First-principles data

LAK on r2SCAN geometries predicts that a Zn atom (neighbours O at 1.96 and 1.96 Å; H at 1.62 and 1.72 Å; nearest metal Zn at 2.75 Å; 1.62 Å from the defect) at an O vacancy holding two H (charge 0; as two H on metals; the missing O was bonded to 4 Zn; nearest metals Zn at 1.7 Å, Zn at 1.8 Å, Zn at 2.8 Å, Zn at 2.9 Å and Zn at 3.7 Å) in amorphous Ga-Zn oxide (Ga:Zn = 1:5) (remark: such values missed their lab check; a learned potential made the glass) has a ⁶⁷Zn quadrupolar coupling constant C_Q of -16.4 MHz and an electric-field-gradient (EFG) asymmetry η of 0.43.